Calculated properties

hybrid DFT (HSE06) gives Zn4AsPN6 (Cm) (remark: doubtful: it includes the strain energy of another functional's geometry) an energy of mixing from Zn2PN3 and Zn2AsN3 in the Cmc21 structure of 3.999 meV/atom.